Calculations on an Al atom (in CH3Al; bonded to C, and to 3 O of the surface) of reacted AlHMe2 (split into CH3Al (on O), H (on Al) and CH3 (on Al)) on bare (0001) surface of α-Al2O3 (0.73 nm⁻² coverage) with r2SCAN on r2SCAN+rVV10 geometries (remark: other products may be lower) yield a Bader charge of Al (ground state) of 2.39 e, a Bader charge of Al (with the core hole, counting its charge) of 2.65 e and an adsorbate's gain of Bader electrons with the core hole (which overstates the charge transfer) of 0.35.
Calculations on interstitial Al in w-AlN (charge +3, atom: Al with 5 N at 1.82 to 2.15 Å and 5 Al at 2.39 to 2.50 Å, part of the defect) with DFT (r2SCAN) yield a Bader charge of Al (ground state) of 2.39 e and a change in the Bader charge of Al (from the perfect crystal) of -0.01 e.
Calculations on a surface Al atom (bonded to 6 Ni and 4 Al, and to F of the adsorbate; 0.1 Å above the adsorbate-free surface's top heavy atom; Al-Ni 2.46 to 2.62 Å, Al-Al 2.88 to 3.01 Å, Al-adsorbate F 1.70 Å; one of 2 alike) beside reacted SF6 (split into F3S (on Ni) and 3 × F (on Al)) on pristine NiAl (110) facet (1.08 nm⁻² coverage) with r2SCAN on r2SCAN+rVV10 geometries (remark: other products may be lower) yield a Bader charge of Al (ground state) of 1.93 e and a Bader charge of Al (with the core hole, counting its charge) of 0.70 e.